## AlP (No. 216), in shear on (111) along [-1-12], other stresses relaxed
r²SCAN results
strain normal to the plane (at 1.4% shear strain): 0.0 %
strain normal to the plane (at 3.5% shear strain): 0.0 %
strain normal to the plane (at 7% shear strain): 0.1 %
strain normal to the plane (at 10.5% shear strain): 0.2 %
strain normal to the plane (at 14% shear strain): 0.4 %
strain normal to the plane (at 17.5% shear strain): 0.8 %